DFT results

r2SCAN+rVV10 run on MgPt₂In (100) surface in I4/mmm, 6.2 Å thick layer finished: electronic DOS in a window of about ±0.2 eV centered on the Fermi energy = 0.406 states/eV per atom
HSE06 hybrid DFT run on MgHfZrPd (110) surface in P4mm, 13.8 Å thick layer finished: electronic DOS in a window of about ±0.2 eV centered on the Fermi energy = 0.629 states/eV per atom
MACE-MPA-0 (machine-learned potential) run on CoCu₃ (11-20) surface in P-6m2, 6.2 Å thick layer finished: E_surf = 1.67 J m⁻²
TASK run on BeCdSe₂ in P-4m2 finished: computed width of the largest electronic gap close to EF = 2.973 eV, computed highest occupied to lowest unoccupied eigenvalue gap = 2.973 eV